According to DFT-PBEsol, a neutral H interstitial in La3N3O4Si2 (space group I-4m2) (48-atom cell) (remark: doubtful: the cell isn't fully relaxed) has a theoretical largest energy gap near the Fermi level of 1.073 eV and a theoretical electronic gap between occupied and empty levels of 0.000 eV. At the hybrid DFT (HSE06) level, a neutral vacant O site (next to 1 As and 2 Co) in AsCoO4 (space group Pnc2) (48-atom cell) shows a theoretical largest energy gap near the Fermi level of 2.231 eV and a theoretical electronic gap between occupied and empty levels of 2.231 eV.